DFT results

F2O3SeTi [P2_1/c, No. 14] | r2SCAN+rVV10 | distance between the nearest selenium and oxygen atoms 1.68 Å | distance between the nearest titanium and fluorine atoms 1.80 Å | distance between the nearest titanium and oxygen atoms 1.80 Å
Np3PaRb4Te8 [R-3m, No. 166] | r2SCAN+rVV10 | distance between the nearest protactinium and tellurium atoms 3.15 Å | distance between the nearest neptunium and tellurium atoms 3.17 Å | distance between the nearest rubidium and tellurium atoms 3.61 Å
BaF2 [P-62m] | DFT (r2SCAN) | distance between the nearest barium and fluorine atoms 2.57 Å
CaAgCuF6 [P-1] | r2SCAN+U | distance between the nearest copper and fluorine atoms 1.89 Å | distance between the nearest silver and fluorine atoms 2.06 Å | distance between the nearest calcium and fluorine atoms 2.23 Å
C8H11Cl2NPtSe [P-1, No. 2] | r2SCAN+rVV10 | distance between the nearest nitrogen and hydrogen atoms 1.02 Å | distance between the nearest hydrogen and carbon atoms 1.08 Å | C–C nearest-neighbor distance 1.39 Å | distance between the nearest carbon and selenium atoms 1.94 Å | distance between the nearest nitrogen and platinum atoms 2.04 Å | distance between the nearest platinum and chlorine atoms 2.32 Å
Ge2IrPdSr [P4/nmm, No. 129] | DFT (r2SCAN) | distance between the nearest iridium and germanium atoms 2.44 Å | distance between the nearest palladium and germanium atoms 2.55 Å | distance between the nearest strontium and germanium atoms 3.29 Å
CsCuZn2Cl6 [C2/c] | r2SCAN+rVV10 | distance between the nearest copper and chlorine atoms 2.17 Å | distance between the nearest zinc and chlorine atoms 2.20 Å | distance between the nearest cesium and chlorine atoms 3.50 Å
Co4ScZn8 [I4/mmm, No. 139] | DFT (r2SCAN) | Co–Co nearest-neighbor distance 2.43 Å | distance between the nearest cobalt and zinc atoms 2.47 Å | distance between the nearest scandium and zinc atoms 2.86 Å
Fe6TaTi5 [Cmmm, No. 65] | DFT (r2SCAN) | distance between the nearest titanium and iron atoms 2.56 Å | distance between the nearest tantalum and iron atoms 2.58 Å
F8Na2PbPu [Pmmm, No. 47] | DFT (r2SCAN) | distance between the nearest plutonium and fluorine atoms 2.21 Å | distance between the nearest sodium and fluorine atoms 2.31 Å | distance between the nearest lead and fluorine atoms 2.45 Å
Mn4NbPt [F-43m, No. 216] | DFT (r2SCAN) | Mn–Mn nearest-neighbor distance 2.42 Å | distance between the nearest manganese and platinum atoms 2.87 Å | distance between the nearest niobium and manganese atoms 2.88 Å
FeGaRb2Se4 [Fddd, No. 70] | r2SCAN+rVV10 | distance between the nearest iron and selenium atoms 2.40 Å | distance between the nearest gallium and selenium atoms 2.41 Å | distance between the nearest rubidium and selenium atoms 3.61 Å
Co2CrRu [P4/mmm, No. 123] | DFT (r2SCAN) | Co–Co nearest-neighbor distance 2.55 Å | distance between the nearest chromium and ruthenium atoms 2.55 Å
Bi2CdO6Pb [R3, No. 146] | DFT (r2SCAN) | distance between the nearest lead and oxygen atoms 2.14 Å | distance between the nearest cadmium and oxygen atoms 2.23 Å | distance between the nearest bismuth and oxygen atoms 2.24 Å
Au3Ge4PtSr2 [P-4m2, No. 115] | DFT (r2SCAN) | distance between the nearest gold and germanium atoms 2.56 Å | distance between the nearest platinum and germanium atoms 2.58 Å | distance between the nearest strontium and gold atoms 3.42 Å
Ag2F8PuSr [Pmmm, No. 47] | r2SCAN+U | distance between the nearest plutonium and fluorine atoms 2.21 Å | distance between the nearest silver and fluorine atoms 2.40 Å | distance between the nearest strontium and fluorine atoms 2.43 Å
FeIr2Pd [R-3m] | DFT (r2SCAN) | distance between the nearest iron and iridium atoms 2.58 Å | Pd–Pd nearest-neighbor distance 2.72 Å
Mg3PdGa [Pm] | DFT (r2SCAN) | distance between the nearest magnesium and gallium atoms 2.69 Å | distance between the nearest magnesium and palladium atoms 2.69 Å | distance between the nearest palladium and gallium atoms 2.69 Å
In2PdSn2 [I4_1/amd, No. 141] | DFT (r2SCAN) | distance between the nearest palladium and indium atoms 2.75 Å | distance between the nearest palladium and tin atoms 2.93 Å
Bi2NiRh [P-3m1, No. 164] | DFT (r2SCAN) | distance between the nearest nickel and rhodium atoms 2.71 Å | distance between the nearest nickel and bismuth atoms 2.73 Å
Rb2KVH6 [Fm-3m] | DFT (r2SCAN) | distance between the nearest vanadium and hydrogen atoms 1.81 Å | distance between the nearest potassium and hydrogen atoms 2.58 Å | distance between the nearest rubidium and hydrogen atoms 3.13 Å
InNi3Pt4 [Pmma, No. 51] | DFT (r2SCAN) | distance between the nearest nickel and platinum atoms 2.64 Å | distance between the nearest platinum and indium atoms 2.72 Å
SrYZn4 [P6/mmm, No. 191] | DFT (r2SCAN) | Zn–Zn nearest-neighbor distance 2.62 Å | distance between the nearest yttrium and zinc atoms 3.01 Å | distance between the nearest strontium and zinc atoms 3.47 Å
Sb4As3 [R-3m] | r2SCAN+rVV10 | distance between the nearest antimony and arsenic atoms 2.73 Å | Sb–Sb nearest-neighbor distance 2.86 Å